Calculated properties

Q: What does GGA-PBEsol give for the (111) surface of Ca2RuH6 (space group Fm-3m) (12.3 Å film)?
A: The γ_surf is 0.59 J/m^2.

Task: estimate the HISS result for an Ag_Au center (10-fold site) in MgAu5As (space group P4/mmm) (1-in-20 replacement).
Answer: electronic DOS in a window of about ±0.4 eV centered on the Fermi energy 0.307 states/eV per atom

Task: estimate the HSE result for Ti6Co5Ir (space group Immm) (remark: doubtful: it includes the strain energy of another functional's geometry).
Answer: formation energy per atom -0.64 eV/atom

Q: What does GGA-PBEsol give for N substituting for O (next to 2 Ta) in NaBa3Ta2O9 (space group P-3m1) (1 in 18)?
A: The a-axis lattice constant is 5.876 Å, the lattice parameter c is 7.255 Å, the doped-site bond distance d_avg, averaged over the 2 nearest neighbours is 2.170 Å and the change in cell volume per atom is 1.198 %.

Task: estimate the GGA-PBEsol result for the (100) face of Pt2CuIn (space group I4/mmm) (film thickness 4.0 Å) (remark: doubtful).
Answer: electronic DOS in a window of about ±0.2 eV centered on the Fermi energy 0.526 states/eV per atom

Q: What does SOGGA give for the (001) face of Ba3Au4Cu2 (space group C2/m) (film thickness 8.7 Å)?
A: The work function is 2.90 eV.

Q: What does vdW-DF-cx give for a neutral Al_Pd center in PdCuZnAl (space group P4mm) (32-atom supercell, referenced to the pure elements) (remark: doubtful: it includes the strain energy of another functional's geometry)?
A: The ΔEf is 1.56 eV.

Q: What does HSE03 give for AgAuIn4 (space group I422)?
A: The volume per atom is 22.6 Å³/atom.

Q: What does r²SCAN+rVV10 give for a neutral Co-on-Ru antisite (next to 4 Al, 1 Co, 4 Nb and 5 Ru) in NbRuCoAl (space group P4mm) (48-atom cell, from the pure elements) (remark: not the ground state; doubtful: it includes the strain energy of another functional's geometry)?
A: The ΔEf is 0.84 eV.

Q: What does MACE-MPA-0 (machine-learned potential) give for Al substituting for Zn (site 1 of 3) in Mg2Zn5O7 (space group C2/m) (1 in 15)?
A: The substitution energy is -2.48 eV.

Task: estimate the HSE result for the (110) face of HfTiAuCu (space group P4mm) (film thickness 11.6 Å).
Answer: electronic DOS in a window of about ±0.2 eV centered on the Fermi energy 0.509 states/eV per atom

Q: What does GGA-PBEsol give for the (11-20) face of BaLaTe2 (space group R-3m) (film thickness 7.0 Å)?
A: The electronic DOS in a window of about ±0.2 eV centered on the Fermi energy is 0.552 states/eV per atom.

Q: What does r²SCAN give for the (010) face of Na2Cu2ZrS4 (space group C2/m) (film thickness 5.5 Å)?
A: The ionization potential (IP) is 3.97 eV.

Task: estimate the MN15 result for Mg3SnSSe3 (space group Cm).
Answer: theoretical VBM–CBM gap 3.11 eV

Q: What does LDA give for a La_Sr center in SrFeB (space group P4/nmm) (1-in-8 replacement)?
A: The electronic DOS in a window of about ±0.4 eV centered on the Fermi energy is 0.911 states/eV per atom, the degree of spin polarisation around EF is -24.25 %, the net spin magnetization integrated over the cell is 4.984 μB and the highest spin moment of any atom is 0.677 μB.

Q: What does HISS give for a sheet of Sn2O3 (space group C2/m) (1 layer)?
A: The theoretical VBM–CBM gap is 3.16 eV.